Calculated properties

With LDA, we obtain for GaN:Be,Si (4.17 and 4.17 cat%, respectively), layered hexagonal structure with the layers fixed flat (zero external stress, random alloy modelled by one Ga44Be2Si2N48 SQS) (remark: not checked against measurements) a ΔE relative to wurtzite of 477.6 meV per formula unit.
With LDA, we obtain for anion-site As-doped (2.08%) layered hexagonal Al0.67Sc0.33N, constrained flat (zero external stress, random alloy modelled by one Al32Sc16N47As SQS) (remark: not checked against measurements) a ΔE relative to wurtzite of 83.3 meV per formula unit.
With r²SCAN, we obtain for zinc blende AlN co-doped with 25% Sr and 25% Sn on the cation sites (zero external stress, random alloy modelled by one Al24Sr12Sn12N48 SQS) (remark: not checked against measurements) a ΔE relative to wurtzite of 96.0 meV per formula unit.
Calculations on GaN:Be,Ti (8.33 and 8.33 cat%, respectively), layered hexagonal structure with the layers fixed flat (zero external stress, random alloy modelled by one Ga40Be4Ti4N48 SQS) with r²SCAN (remark: not checked against measurements) yield a ΔE relative to wurtzite of 377.6 meV per formula unit.
With GGA-PBEsol, we obtain for cubic rocksalt (B1) Zn0.67Mg0.33O doped with aluminum on 4.17% of the cation sites, charge-balanced by vacancies on 2.08% of the cation sites (zero external stress, random alloy modelled by one Zn29Mg16Al2O48 SQS) (remark: the same calculation in r2SCAN+rVV10 missed its lab check) a ΔE relative to wurtzite of 38.8 meV per formula unit.
With r²SCAN, we obtain for rock-salt Al0.75Sc0.25N co-doped with 8.33 at.% Zn and 8.33 at.% Zr (cation basis) (zero external stress, random alloy modelled by one Al28Sc12Zr4Zn4N48 SQS) (remark: the same calculation in r2SCAN+rVV10 missed its lab check) a ΔE relative to wurtzite of 156.2 meV per formula unit.
Calculations on Ca-doped layered hexagonal ZnS (8.33% of cation sites, layers held flat) (zero external stress, random alloy modelled by one Zn44Ca4S48 SQS) with r²SCAN (remark: not checked against measurements) yield a ΔE relative to wurtzite of 288.5 meV per formula unit.
With GGA-PBEsol, we obtain for rock-salt AlN co-doped with 16.7 at.% Li and 16.7 at.% Ta (cation basis) (zero external stress, random alloy modelled by one Al32Li8Ta8N48 SQS) (remark: the same calculation in r2SCAN+rVV10 missed its lab check) a ΔE relative to wurtzite of -80.3 meV per formula unit.
Calculations on Fe-doped zinc-blende AlN (4.17% of cations replaced) (zero external stress, random alloy modelled by one Al46Fe2N48 SQS) with GGA-PBEsol (remark: not checked against measurements) yield a ΔE relative to wurtzite of 39.7 meV per formula unit.
Calculations on rock salt-type ZnS:Mg (33.3% of cations) (zero external stress, random alloy modelled by one Zn32Mg16S48 SQS) with HSE06 on r2SCAN+rVV10 geometries (remark: the same calculation in r2SCAN+rVV10 missed its lab check) yield a ΔE relative to wurtzite of 408.5 meV per formula unit.
Calculations on layered hexagonal (held flat) ZnS with Mg on 50% of the cation sites (stress-free, one quasi-random Zn24Mg24S48 cell) with GGA-PBEsol (remark: not checked against measurements) yield a ΔE relative to wurtzite of 180.2 meV per formula unit.
Calculations on rock salt Al0.67Sc0.33N with Ca on 4.17% of the cation sites and Ti on 4.17% of the cation sites (stress-free, one quasi-random Al28Sc16Ti2Ca2N48 cell) with GGA-PBEsol (remark: the same calculation in r2SCAN+rVV10 missed its lab check) yield a ΔE relative to wurtzite of 17.5 meV per formula unit.